Computed values

HfGeSi4N8 (Pm), +2.25% strain applied along the [010] axis by GGA-PBEsol -> energy relative to the unstrained cell 6.746 meV/atom, uniaxial stress, positive in tension 8.157 GPa
Sc5Ga2N7 (C2/m) by GGA-PBEsol -> hole mass (harmonic mean over directions) 0.417 m_e
MnAlPb (P4/nmm) by GGA-PBE -> magnetic moment 0.79 μB per atom
Bi2ScAlO6 (P4/mmm), under 1.5 GPa pressure by PET-OMAD-S (machine-learned potential) -> volume 11.7 Å³ per atom
Ag3In2Sn (P4/mmm) by r²SCAN -> density of states within about 0.2 eV of the Fermi level 0.351 states/eV per atom
YSc2Ga2N5 (Imm2) by DFT-LDA -> formation energy -1.32 eV per atom
Pb3TiZr2O9 (Cmmm), under 12 GPa pressure by PW91 -> calculated smallest direct gap 2.556 eV
BAlAsSb (R3m) by rSCAN -> volume 21.2 Å³ per atom